First-principles data

SrAu2SiSe4 (I222), (010) surface, 11.6 Å film by hybrid DFT (HSE06) => theoretical min. direct gap 2.210 eV